First-principles data

amorphous In-Ga-Zn-O (In:Ga:Zn = 1:3:2), O atom (neighbours Ga at 1.80 Å (which has 4 O), Ga at 1.83 Å (4 O), Ga at 2.34 Å (5 O); 2.99 Å from the defect) at an O vacancy (charge +2; the missing O was bonded to 1 Ga and 2 Zn; nearest metals Zn at 2.4 Å, Zn at 2.6 Å, Ga at 2.8 Å, Ga at 3.4 Å and Ga at 3.4 Å) by LAK ΔSCF on r2SCAN geometries (remark: not checked against measurements; a learned potential made the glass; without the cell's charged background, about 0.2 eV higher per unit of positive charge) → O 1s BE shift vs. mean O BE of the defect-free film 0.02 eV
aqueous cleavage of the Sn-O bond of Sn(CH3)(OH)2-OSn(OH)2CH3 (a cluster model of a tin-oxo resist) by H2PO4⁻, explicit solvation by 3 further H2O, 1 mol dm⁻³ etchant, mechanism in which the metal first coordinates the new ligand by PBE0-D3(BJ)/SMD//B3LYP-D4 (remark: this method missed its lab check; the change with temperature is unreliable; the metal has fewer neighbors than in many solids, so may react far more easily than its film; the metal may hold too few waters; ωB97M-V's barriers on metals are below measured ones; forms with a further bridge, which can be much lower, were left out) → log10 of the pseudo-first-order Eyring rate constant per bond in s⁻¹ at 80 °C and 1 mol/L etchant 8.1, log10 of the pseudo-first-order Eyring rate constant per bond in s⁻¹ at 160 °C and 1 mol/L etchant 9.1
AlN(10-10) fully covered with Al-NH2 and N-H groups (one NH2 per top Al, one H per top N), surface N atom (bonded to H and Al, and to Mo of the adsorbate; level with the adsorbate-free surface's top heavy atom) beside the adsorbed product of the step N-H* + MoO2Cl2 → N-MoO2Cl* + HCl, coverage 1.08 × 10¹⁴ cm⁻² by PBEsol ΔSCF on r2SCAN+rVV10 geometries (remark: its lab check passed, but had no case like this; the product may have lower forms) → binding energy E_b of the nitrogen 1s level with respect to the vacuum level of the surface without adsorbates (calibrated to one measured line) 401.38 eV, N 1s binding energy shift relative to the substrate peak 0.44 eV
TiN(111) with a full monolayer of O at the next-layer N lattice sites and 1/3 ML H bonded to O, tricarbonyl(trimethylenemethane)ruthenium adsorbed, at a gas pressure of 10 Pa, in a 0.93 nm² simulation cell by transition-state theory on r2SCAN+rVV10 (remark: not checked against measurements) → log10 of the fractional coverage of physisorbed or chemisorbed intact molecules in equilibrium with the gas at 250 °C, not counting reactions -7.1
substrate-free Hf0.5Zr0.5O2 film 6 cation layers thick, cut parallel to the (100) plane of the monoclinic P21/c crystal, Hf and Zr alternating from plane to plane, clean and uncapped by r2SCAN+rVV10 (remark: not checked against measurements; the k-mesh can miss a band edge) → two-surface average ionization energy (IE) 7.53 eV, electron affinity averaged over both surfaces 3.54 eV, theoretical band-gap energy (counting any surface states) 3.99 eV
an isolated pair of neutral Ru and La atoms, lowest electronic state found, relative to the separate atoms by scalar-relativistic r2SCAN (remark: not checked against measurements) → potential energy of interaction with the atoms 0.35 Å apart 9111.0 eV, potential energy of interaction with the atoms 0.4 Å apart 6300.4 eV, potential energy of interaction with the atoms 0.45 Å apart 4540.1 eV, potential energy of interaction with the atoms 0.5 Å apart 3351.3 eV, potential energy of interaction with the atoms 0.6 Å apart 1880.0 eV, potential energy of interaction with the atoms 0.7 Å apart 1080.7 eV
hafnium silicate (space group I4_1/amd, tetragonal), N-on-O substitution (NO), charge state +3, total spin 1, approximate point group C1 by PBEsol on HSE06 geometries (remark: such values missed their lab check; this charge is never the stable one; a lower, rearranged state exists; not corrected for spin contamination) → D_SS 36897 MHz, magnitude of the zero-field splitting parameter E (spin-spin contribution only) 418 MHz
zeta-niobium pentoxide, Mg interstitial defect (Mg_i) by r2SCAN with HSE06 band edges (remark: a lower state may be missing; a further charge may be stable) → highest stable charge state 2 e, lowest charge state that is stable 0.00 e